* SnIn2GeP4 (space group Fmm2), neutral P vacancy (site 1 of 2), 32-atom cell, from the pure elements: LDA (remark: doubtful: it includes the strain energy of another functional's geometry) formation energy 0.40 eV
* chalcopyrite CuGaS2, point defect Fe(Ga), 1 in 8: r2SCAN substitution energy 0.84 eV
* FeCuO (space group No. 129): MVS (remark: not the ground state) magnetic moment 1.32 μB/atom
* TaPt (space group No. 51), point defect Zn(Pt), 1 in 16: TASK density of states within about 0.4 eV of the Fermi level 0.671 states/eV per atom